Within ωB97M-V//r²SCAN+rVV10, the reaction Al(hfac)2* + F* + Hhfac(g) → Al(hfac)3* + HF(g) at a top Al atom (originally bonded to 5 F) on α-AlF$_3$, (11$\bar{2}$0) surface (lateral cell area of 1.39 nm²) (remark: not checked against measurements; a state may be metastable) is found to have a reaction energy of ligand uptake of 0.97 eV.
The reaction La* + F* + HCOOH(g) → La(HCOO)* + HF(g) at a top La atom (originally bonded to 9 F) on LaF3(0001) (1.33 nm² cell) was studied in HSE06-D3(BJ)//r²SCAN+rVV10 (remark: not checked against measurements), where its reaction energy of ligand uptake equals -0.05 eV.
The reaction Hf(tfac)2* + Htfac(g) → Hf(tfac)3* + H* (on O) (tfac = trifluoroacetylacetonate) at a top Hf atom (originally bonded to 5 O) on clean amorphous HfO$_2$ surface (lateral cell area of 1.19 nm²) was studied in HSE06-D3(BJ)//r²SCAN+rVV10 (remark: not checked against measurements; a state may be metastable; crowded by its periodic images; one patch of a glass that a learned potential made), where its reaction energy of ligand uptake equals -0.75 eV.
Within rev-vdW-DF2//r²SCAN+rVV10, the reaction HfBr2* + F* + HBr(g) → HfBr3* + HF(g) at a top Hf atom (originally bonded to 6 F) on amorphous form of HfF$_4$ (lateral cell area of 1.39 nm²) (remark: not checked against measurements; a state may be metastable; one site of one small amorphous model) is found to have a reaction energy of ligand uptake of 0.45 eV.
The reaction Al(NMe2)2* + F* + HNMe2(g) → Al(NMe2)3* + HF(g) at a top Al atom (originally bonded to 4 F and 2 O) on amorphous form of AlOF (rebuilt surface geometry, in-plane cell area 1.39 nm²) was studied in rev-vdW-DF2//r²SCAN+rVV10 (remark: not checked against measurements; a state may be metastable; one site of one small amorphous model), where its reaction energy of ligand uptake equals 3.08 eV.
The reaction Ni* + PMe3(g) → Ni(PMe3)* at the added Ni atom (originally bonded to 4 Cl) on NiCl$_2$(10$\bar{1}$4) surface with one added formula unit of NiCl$_2$ (lateral cell area of 1.44 nm²) was studied in HSE06-D3(BJ)//r²SCAN+rVV10 (remark: not checked against measurements; another spin state is close in energy), where its reaction energy of ligand uptake equals -2.19 eV.
Within RPBE//r²SCAN+rVV10, the reaction Al* + F* + Si(CH3)3(OCH3)(g) → Al(OCH3)* + SiF(CH3)3(g) at a top Al atom (originally bonded to 2 O and 2 F) on amorphous Al$_2$O$_3$ (7.2 F nm⁻²) (lateral cell area of 1.11 nm²) (remark: not checked against measurements; one patch of a glass that a learned potential made; the surface is metastable, as it has a lower form) is found to have a reaction energy of ligand uptake of 0.09 eV.
Within r²SCAN+rVV10, the reaction Ga* + F* + Hhfac(g) → Ga(hfac)* + HF(g) at a top Ga atom (originally bonded to 6 F) on sixfold-coordinated site on GaF$_3$(01$\bar{1}$2) (lateral cell area of 2.01 nm²) (remark: not checked against measurements) is found to have a reaction energy of ligand uptake of -1.08 eV.
The reaction Sn(CH3COO)* + CH3COOH(g) → Sn(CH3COO)2* + H* (on O) at a top Sn atom (originally bonded to 5 O) on bare rutile SnO2(110) (1.29 nm² cell) was studied in r²SCAN+rVV10 (remark: not checked against measurements; a state may be metastable; sensitive to the slab's thickness), where its reaction energy of ligand uptake equals -0.98 eV.
The reaction Ga* + F* + iPrOH(g) → Ga(OiPr)* + HF(g) at a top Ga atom (originally bonded to 3 F and 2 O) on fluorinated β-Ga2O3(010), with 11.6 F per nm² (1.37 nm² cell) was studied in rev-vdW-DF2//r²SCAN+rVV10 (remark: not checked against measurements; the surface is metastable, as it has a lower form), where its reaction energy of ligand uptake equals -0.49 eV.
The reaction InCl2* + F* + SiCl4(g) → InCl3* + SiFCl3(g) at a top In atom (originally bonded to 3 O and 3 F) on F-terminated bixbyite In$_2$O$_3$(111) (3.4 F nm⁻²) (lateral cell area of 1.78 nm²) was studied in RPBE//r²SCAN+rVV10 (remark: not checked against measurements; a state may be metastable), where its reaction energy of ligand uptake equals -0.54 eV.
Within ωB97M-V//r²SCAN+rVV10, the reaction Ti(CH3COO)* + CH3COOH(g) → Ti(CH3COO)2* + H* (on O) at a top Ti atom (originally bonded to 5 O) on (110) face of rutile TiO$_2$ without adsorbates (lateral cell area of 1.15 nm²) (remark: not checked against measurements; a state may be metastable; sensitive to the slab's thickness) is found to have a reaction energy of ligand uptake of -0.86 eV.
The reaction Zr* + F* + HNMe2(g) → Zr(NMe2)* + HF(g) at a top Zr atom (originally bonded to already come out onto the surface, 6.4 Å from its site, and has 6 F) on F-terminated m-ZrO$_2$($\bar{1}$11) (18.0 F nm⁻²) (rebuilt surface geometry, in-plane cell area 1.33 nm²) was studied in r²SCAN+rVV10 (remark: not checked against measurements; includes a rearrangement of the surface; the surface has many rebuilt forms, and lower ones may exist; the surface is metastable, as it has a lower form), where its reaction energy of ligand uptake equals 0.72 eV.
The reaction Zr(py)* + pyridine(g) → Zr(py)2* (py = pyridine) at a top Zr atom (originally bonded to 6 F) on β-ZrF$_4$ (100) surface (lateral cell area of 1.54 nm²) was studied in HSE06-D3(BJ)//r²SCAN+rVV10 (remark: not checked against measurements; a state may be metastable), where its reaction energy of ligand uptake equals -0.93 eV.
The reaction Co(OCH3)* + Cl* + CH3OH(g) → Co(OCH3)2* + HCl(g) at a top Co atom (originally bonded to 5 Cl) on (10$\bar{1}$4) surface of CoCl$_2$ (lateral cell area of 1.49 nm²) was studied in ωB97M-V//r²SCAN+rVV10 (remark: not checked against measurements; its electronic state is in doubt), where its reaction energy of ligand uptake equals 0.42 eV.
The reaction Cu* + Hhfac(g) → Cu(hfac)* + 0.5 H2(g) at the added Cu atom (originally bonded to 3 Cu) on adatom on Cu(111) (lateral cell area of 1.37 nm²) was studied in rev-vdW-DF2//r²SCAN+rVV10 (remark: not checked against measurements), where its reaction energy of ligand uptake equals -0.94 eV.